First-principles data

Calculations on an O atom (bonded to 1 Ga and 2 Zn; 3.96 Å from the defect) at an O vacancy holding one H (charge +1; as H on metal; the missing O was bonded to 2 In and 2 Zn; nearest metals In at 2.0 Å, Zn at 2.2 Å, Zn at 2.2 Å, In at 2.6 Å and Zn at 3.2 Å) in amorphous InGaZnO$_4$ with LAK on r2SCAN geometries (remark: such values missed their lab check; a learned potential made the glass) yield a ¹⁷O quadrupolar coupling constant C_Q of 3.00 MHz.